Calculated properties

When the Hf + Tl system (two neutral atoms in free space) (lowest electronic state found, spin-unrestricted) is calculated with scalar-relativistic LDA (remark: unlike r2SCAN's), the 2M_S at R = 1.6 Å is 1 and the 2M_S at R = 2.4 Å is 1.